{"formula": "CRhV2", "sg": "P6_3/mmc", "case": "(11-20) surface, 4.2 Å slab", "xc": "PBEsol", "WF [eV]": 4.30}